We ran DFT-LDA on rutile TiO2 with 1 Ti replaced by In and 1 interstitial lithium in a supercell of 8 formula units (lowest arrangement found, stress-free, space group P1, the ideal rutile cell's axes a ≤ b) (remark: the same calculation in PBEsol on the r2SCAN+rVV10 structure missed its lab check) and found that its aa component of the electronic dielectric tensor is 6.33, its ε^∞_bb is 6.58 and its optical-frequency dielectric constant for E ∥ c is 7.58.
When gas-phase negative ion formation via e⁻ + AlBrI2 → AlI2 + Br⁻ is calculated with B2GP-PLYP-D3(BJ)//ωB97X-D3(BJ) (remark: not checked against measurements), the thermodynamic threshold (T = 0 K) is 0.83 eV.
When an O atom (bonded to 1 In, 1 Ga and 2 Zn; to 1 In, 1 Ga and 1 Zn without the defect; 1.45 Å from the defect) at interstitial H (charge -1; as a hydroxyl; nearest metals Ga at 2.2 Å, Zn at 2.2 Å, Ga at 2.5 Å, Zn at 2.6 Å and In at 3.1 Å) in amorphous 4:2:3 indium-gallium-zinc oxide is calculated with r2SCAN meta-GGA (remark: such values missed their lab check; a learned potential made the glass; metals trap two of the electrons, and in HSE06 such forms are almost never as stable as charge +1; includes a lasting rearrangement of the glass), the ¹⁷O quadrupole coupling C_Q (eQV_zz/h) is -2.62 MHz and the η (EFG) is 0.69.
We ran scalar-relativistic CCSD(T) on a pair of neutral Ca and Pd atoms in vacuum (lowest electronic state found, classical scattering by the repulsive part of the potential, by centre-of-mass energy) (remark: not checked against measurements) and found that its cross section for momentum transfer at an energy of 100 eV is 3.88 Å², its cross section for momentum transfer at an energy of 300 eV is 2.43 Å², its cross section for momentum transfer at an energy of 1000 eV is 1.35 Å² and its cross section for momentum transfer at an energy of 3000 eV is 0.674 Å².
When Mg on Zn's site next to Zn on Ga's site in InGaZnO4 (P2/m) (Ga and Zn ordered in rows, charge 0, spin 1/2, about C1 symmetry) is calculated with DD-PBE0 on HSE06 geometries, the total gallium spin population is -0.01 electrons, the total indium spin population is 0.00 electrons, the total magnesium spin population is -0.01 electrons, the total oxygen spin population is 1.01 electrons and the total zinc spin population is 0.01 electrons.
When the reaction WSCl4(g) + e⁻ → WCl4⁺(g) + S⁻(g) + e⁻ is calculated with ωB97M-V//ωB97X-D3(BJ) (remark: not checked against measurements; unsure, as CCSD(T) disagrees), the thermodynamic threshold (T = 0 K) is 9.84 eV.
We ran r2SCAN on HSE06 geometries on a nearest-neighbor V_O–V_O pair in hexagonal lanthanum(III) oxide (No. 164) (charge -3, spin 3/2, on the O site with 4 La at a mean 2.39 Å and the O site with 4 La at a mean 2.39 Å, about C2h symmetry, nucleus: La with 7 O at 2.37 to 2.78 Å, 3.8 Å from the atom with the most spin, mean of 2 alike) (remark: hardly checked against measurements for such a metal; the ground state is unsure; the orbital term is left out, and may be large; the isotropic part lacks core polarization) and found that its ¹³⁹La Fermi contact hyperfine coupling is -39.4 MHz and its lanthanum-139 axial hyperfine parameter b (with A∥ = a + 2b) is -3.40 MHz.
When N2H4 on the (110) surface of molybdenum precovered with 5.3 chlorine atoms per nm² (1.12 nm² cell) is calculated with rev-vdW-DF2, the d(N_ads–Mo_surf), shortest is 2.28 angstrom, the nitrogen–hydrogen bond length in the adsorbate is 1.03 angstrom and the adsorbate N–N bond length is 1.48 angstrom.